First-principles data

InVO4 (Cmcm) | r2SCAN, of the electrons alone, at long wavelengths | birefringence 0.073 | refractive index 1.966
Au<sub>2</sub>SrO<sub>4</sub> (I4<sub>1</sub>/a, tetragonal) | r2SCAN, of the electrons alone, at long wavelengths | birefringence 0.349 | refractive index 2.417
MgNi4O8 (R-3m) | HSE06, on the structure from r2SCAN+U, of the electrons alone, at long wavelengths | birefringence 1.106 | refractive index 2.570
β-LaSc3(BO3)4 (R32) | HSE06, of the electrons alone, at long wavelengths | birefringence 0.080 | refractive index 1.814 [expt.: LaSc3(BO3)4 (phase not stated): refractive index 1.828 (single crystal, at 1000 nm, along x)]